Simulation summary

[DFT (PBEsol)] cubic Mg2Ge, uniaxial strain ∥ [001]: +1%: optical absorption threshold at 10 per micron = 1.681 eV, reflectance at 589 nm = 52.55 %, 589 nm refractive index = 5.871, absorption index k at 589 nm = 1.510, 193 nm refractive index = 0.419, absorption index k at 193 nm = 2.100 [experiment: unstrained Mg2Ge (Fm-3m): refractive index 3.73]
[r2SCAN+rVV10] Sc2MnTeO8 [Cmmm, #65], FM state: optical absorption threshold at 10 per micron = 2.874 eV, reflectance at 589 nm = 20.08 %, 589 nm refractive index = 2.614, absorption index k at 589 nm = 0.149, 193 nm refractive index = 2.189, absorption index k at 193 nm = 1.099
[DFT (PBEsol)] Be6CdHgSe8 [F-43m, #216], lattice fixed to that of Be6CdHgS8: optical absorption threshold at 10 per micron = 3.019 eV, reflectance at 589 nm = 26.64 %, 589 nm refractive index = 3.131, absorption index k at 589 nm = 0.076, 193 nm refractive index = 2.803, absorption index k at 193 nm = 2.629
[r2SCAN+rVV10] C3H3BrO2 [Cmc21, #36], at 1 GPa: optical absorption threshold at 10 per micron = 3.229 eV, reflectance at 589 nm = 11.30 %, 589 nm refractive index = 2.013, absorption index k at 589 nm = 0.000, 193 nm refractive index = 1.704, absorption index k at 193 nm = 0.930